Simulation summary

compound	case	theory	remark	log10 of the site-normalized net reaction rate in s⁻¹ at 150 °C, with competing channels neglected	log10 of the site-normalized net reaction rate in s⁻¹ at 250 °C, with competing channels neglected	log10 of the site-normalized net reaction rate in s⁻¹ at 350 °C, with competing channels neglected	log10 of the site-normalized net reaction rate in s⁻¹ at 450 °C, with competing channels neglected
non-crystalline SiO₂ with 4.1 surface OH groups per square nanometer	reaction O-H* + acetone → O-(acetone·H)*, 1.45 nm² surface unit cell, gas-phase pressure of 10 Pa	transition-state theory on rev-vdW-DF2//r2SCAN+rVV10	this method missed its lab check on sticking probabilities; one patch of a glass that a learned potential made; the product can fall back, so it assumes a further step that takes 1 s; the slab has a lower form	-10.2	-11.0	-11.6	-12.0